DFT results

- Ru2CoNiAl4 (I4/mmm), (100) surface, 6.2 Å film: HISS electron work function 4.80 eV
- (010) VMo4 surface (C2/m, #12), 8.7 Å thin film: r²SCAN electron work function 4.57 eV
- (110) Ta3NbC surface (C2/m, #12), 6.3 Å thin film: HSE12s electron work function 3.50 eV
- NbPd (P4/mmm), (101) surface, 6.9 Å film: SCAN+rVV10 electron work function 4.70 eV
- (10-10) Y3PSe2 surface (P-3m1, #164), 13.8 Å thin film: r²SCAN electron work function 3.41 eV
- (010) KRuPb2O6 surface (P21/c, #14), 9.4 Å thin film: r²SCAN (remark: doubtful) electron work function 5.06 eV
- PdAuSnSb (P3m1), (11-20) surface, 6.3 Å film: HSE electron work function 4.50 eV
- TaPt, slab model of the (110) surface, film thickness ca. 9 Å, Miller–Bravais indices {11-22} in the hexagonal parent, Cu substitution at the outermost Pt positions: HSE electron work function 4.32 eV
- (110) Ni2Cu surface (C2/c, #15), 10.7 Å thin film: GGA-PBEsol electron work function 4.65 eV
- (100) HfNi8 surface (I4/mmm, #139), 7.6 Å thin film: HSE (remark: doubtful) electron work function 4.37 eV
- (110) Ta3W4Cr surface (P4/mmm, #123), 11.1 Å thin film: HSE electron work function 4.89 eV
- (10-10) LaScPt2Ge2 surface (P-3m1, #164), 3.8 Å thin film: r²SCAN electron work function 4.51 eV